{"formula": "WSeTe", "sg": "Cm, no. 8", "case": "+1.6% biaxial strain in the (001) plane", "xc": "rVV10", "electron effective mass [m_0]": 0.56}